First-principles data

Q: What does r2SCAN + SOC + Boltzmann transport with a constant mean free path give for Ir3 Mo1 in P63/mmc (after r2SCAN structural relaxation) (remark: not checked against measurements)?
A: The three-axis-averaged transverse orbital Δρ/ρ(0) at Bℓ = 100 T nm (ℓ the mean free path) is 1.5 %, the three-axis-averaged transverse orbital Δρ/ρ(0) at Bℓ = 1000 T nm (ℓ the mean free path) is 40 %, the three-axis-averaged longitudinal orbital magnetoresistance at Bλ = 100 T·nm is 0.19 % and the three-axis-averaged longitudinal orbital magnetoresistance at Bλ = 1000 T·nm is 4.6 %.

Task: estimate the PBEsol ΔSCF on r2SCAN geometries result for As_{Si} in beta-silicon nitride (charge -1, atom: N with 2 Si at 1.72 Å and 1 As at 1.90 Å, 1.8 Å from the defect) (remark: such values missed their lab check).
Answer: nitrogen 1s core-electron binding energy minus its value at the same site in the defect-free lattice -0.79 eV and N 1s core-level shift with respect to the site-averaged pristine bulk value -0.70 eV